DFT results

intermetallic Ba2AuZn6Ga (space group C2/m), Mössbauer signal from 197Au nuclei | r²SCAN | quadrupole splitting (Au): 1.00 mm/s | field gradient Vzz (Au): 8.51 ×10²¹ V/m² | field gradient's asymmetry (Au): 0.83